Simulation summary

wurtzite Al0.75Sc0.25N with Y on 8.33% of the cation sites, (0001) film at -1% biaxial strain, one quasi-random Al32Sc12Y4N48 cell by LDA (remark: not checked against measurements) → a-axis lattice constant 3.233 angstrom, unit-cell parameter c 5.025 angstrom
wurtzite-type AlN with yttrium on 16.7% of the cation sites, filling adjoining basal planes sequentially, Al40Y8N48 supercell, cell shape and volume relaxed to zero stress by r²SCAN (remark: not checked against measurements) → a-axis lattice constant 3.210 angstrom, unit-cell parameter c 5.179 angstrom